| formula | symmetry | system | functional | remark | classical capture barrier from the configuration-coordinate curves (electron capture at charge 0) [eV] | Marcus capture barrier (electron capture at charge 0) [eV] | Marcus capture barrier (hole capture at charge -1) [eV] |
|---|---|---|---|---|---|---|---|
| alpha-quartz silica | P3$_2$21, #154 | interstitial H atom next to an As substitutional on Si, net spin 0 μB at charge 0 and 1 μB at charge -1 | HSE06 | it has rearranged away from the named sites; one charge is never the lowest (negative U); one vibration describes it poorly; from an extrapolated curve; such barriers missed their lab check, and real ones can be far lower | 0.82 | 0.43 | 1.49 |